DFT results

r2SCAN gives orthorhombic Ca₂PtH₄ (Pmmn) an energy separation ΔE to the next valence band of 0.00 eV. r2SCAN gives orthorhombic Ge₂N₃H (Cmc2₁) an energy separation ΔE to the next valence band of 0.00 eV.